Computed values

Formula	Space group	System	Method	Result
Ga3AlN4	Pm	-1% biaxial strain parallel to (001)	GFN1-xTB (tight binding)	energy difference ΔE with respect to the unstrained lattice 1.608 meV atom⁻¹; mean in-plane stress σ∥ (positive = tensile) -2.045 GPa
YAlO3	R32	uniaxial [0001] strain of -2%	SCAN	energy difference ΔE with respect to the unstrained lattice 2.363 meV atom⁻¹; uniaxial normal stress (compression negative) -3.495 GPa